Computed values

Within r2SCAN+SOC, the (010) surface plane of Ag₂HgGeSSe₃ in Cm (d_slab = 12.4 Å) (remark: doubtful: it includes the strain energy of another functional's geometry) is found to have a γ_surf of 0.33 J m-2.